Calculations on Co(HCO2)2·2H2O (P21/c) with r2SCAN+U yield a bulk elastic modulus of 31 GPa. With RPBE, we obtain for the (10-10) surface of Sc2InSe (P63/mmc) a ΔE_ads of undissociated NH₃ at the RPBE level of -0.73 eV. With hybrid DFT (HSE06), we obtain for LiInGe₂O₆ (Pbca) a theoretical minimum direct band gap of 4.56 eV and a theoretical electronic band gap E_g with SOC included of 4.56 eV. With PBEsol against the same mixture relaxed again, we obtain for Y₂Ge (P6̄2m) (compare: mixture) a PBEsol energy relative to the mixture of competing phases of 86 meV atom⁻¹.